DFT results

Crystal; Case; Method; Remark; avg. bond length (stretching bonds) [Å]
SiO2(101) (α-cristobalite, 4.9 single silanols/nm²); "band of the O-H stretch of OH bonded to Hf (the 2nd highest in wavenumber of 3 such; one mode per cell) at the reacting site after the step O-HfCl(OH)2* + H2O → O-Hf(OH)3* + HCl (earlier: HfCl4 binds at O-H and loses Cl as HCl, then H2O replaces the grafted group's Cl with OH, releasing HCl (twice)), lateral cell size 1.6 nm²"; DFT (PBEsol); the product may have lower forms; 0.969